Calculated properties

HSE gives the (110) surface of BaTiO3 (C2/c) (15.1 Å film) a calculated smallest direct gap of 5.216 eV. Experiment gives bulk BaTiO3 (tetragonal, P4mm) a smallest direct gap of 3.05 eV (single crystal, 298 K, from k^2 extrapolation, optical absorption edge). LDA predicts that the (001) alpha-sodium antimony disulfide surface (film 11.3 angstroms in thickness) (remark: doubtful: it includes the strain energy of another functional's geometry) has a surface energy of 0.32 J/m².